Computed values

Crystal & Symmetry & Case & Functional & Result \\
\hline
Ca2AgAuPb4 & P-4m2 & - & r2SCAN meta-GGA & ρ_calc 9.521 g/cm^3; average nearest-neighbor distance 3.122 Å; average nearest-neighbor distance around Ag (CN = 12) 3.164 Å; average nearest-neighbor distance around Au (CN = 12) 3.164 Å \\
MoReS4 & Pm & Cl substituting for S (site 6 of 8), 1 in 16 & HSE06+D3(BJ) & theoretical largest energy gap near the Fermi level 0.269 eV; theoretical HOMO-LUMO energy gap ΔE_HL 0.000 eV \\